Computed values

Mg3Rh3Ge (space group R-3m); DFT (PBEsol); bulk modulus K: 125 GPa
ZrRuZn2 (space group P4/mmm); vdW-DF-cx; atomic volume: 15.6 Å³ per atom